Formula, Symmetry, Case, Theory, Remark, Result, experiment
cubic Al3Ag, Pm-3m, -, PBE, -, elastic Debye temperature 268.8 K, -
monoclinic WMoIn2As2(100) surface, C2/m, 9.3 Å thick, r2SCAN, doubtful: it includes the strain energy of another functional's geometry, surface energy 0.19 J/m², -
2H-silver aluminate, -, "cadmium on the aluminum site (CdAl), sublattice concentration 1/8", MACE-MPA-0 (machine-learned potential), -, substitution energy 6.90 eV, -
triclinic BaCdAs2O7, P-1, -, PBE, -, theoretical band gap 2.71 eV, -
monoclinic ScGaAl2N4, Pm, "neutral hydrogen interstitial (H_i), +3% biaxial epitaxial strain on (010), i.e. {11-20} of the hexagonal parent, 32-atom simulation cell", PBEsol, -, largest shift of a host atom 0.327 Å, -
orthorhombic GeSiO4, Pmmm, -, LDA, doubtful: it includes the strain energy of another functional's geometry, formation energy -2.55 eV per atom, -
orthorhombic La3Sc(100) surface, Imm2, 7.2 Å thick, PBEsol, -, mean distance to the nearest neighbour 3.340 Å; distance between the film's outermost nuclei 5.525 Å; shortest distance between two atoms 3.239 Å, -
monoclinic V2TaTiC4, P2/c, -, PBEsol, -, density of states within about 0.4 eV of the Fermi level 0.418 states/eV per atom, -
monoclinic Y3Sc4N7, C2/m, -, LDA, doubtful: it includes the strain energy of another functional's geometry, formation energy -2.40 eV per atom, -
tetragonal MnFeCo2(110) surface, P4mm, 5.1 Å thick, PBEsol, -, largest spin moment on one atom 3.562 μB, -
IrO2, P42/mnm, "(100) surface, 9.0 Å film", PBEsol, -, mean distance to the nearest neighbour 1.946 Å; distance between the film's outermost nuclei 8.676 Å; shortest distance between two atoms 1.934 Å, -
tetragonal Sc8Al7Au, I4/mmm, close dopant pair, PBE, -, density of states within about 0.4 eV of the Fermi level 0.606 states/eV per atom, -
CaCu5-type LaNi5, P6/mmm, -, MACE-MPA-0 (machine-learned potential), -, formation energy -0.28 eV per atom, "formation enthalpy -158.9 kJ/mol, or -0.2745 eV/atom (CaCu5 type)"
hexagonal TaNb4N5, P-6m2, "neutral tantalum vacancy defect (VTa), 40-atom cell, μi = μi(pure element)", rev-vdW-DF2, doubtful: it includes the strain energy of another functional's geometry, formation energy 3.90 eV, -
SnSeS, -, sheet, LDA, -, ionization energy 6.28 eV, -
triclinic Y2Ga2AlInN6, P1, "neutral yttrium vacancy defect (VY) (site 1 of 2), supercell of 36 atoms", PBE, -, net spin moment of the cell 3 μB; largest spin moment on one atom 0.541 μB, -
rhombohedral AuInTe2, R3m, -, PBEsol, -, volume 32.9 Å³ per atom, -
IrPt7, Cmmm, "neutral Ir vacancy, 32-atom cell, Pt-rich", PBEsol, -, formation energy 0.85 eV, -
tetragonal SiHfO4(100) surface, P4/nbm, 7.5 Å thick, HSE06@PBE, -, electron affinity 2.85 eV, -
tetragonal Li3PS2Se2(100) surface, P-42_1m, 15.4 Å thick, HSE06@PBE, -, theoretical band gap 2.84 eV, -
trigonal In3GaAl2Sb6, P3m1, -, PBEsol, -, theoretical gap between filled and empty levels 0.000 eV, -
orthorhombic barium zinc oxysulfide (BaZnOS), Cmcm, "(100) slab, 3.9 Å thick", revTPSS, -, ionization energy 4.84 eV, -
monoclinic Sc2AlN3, C2/m, -, PBE, doubtful, electron effective mass 0.32 electron masses, -
Ga6TeS5, -, two-dimensional (2D) nanosheet, PET-OMat-S (machine-learned potential), doubtful: the cell and its end members may not have kept one structure, energy of mixing from GaS and GaTe as such sheets 14.64 meV/atom, -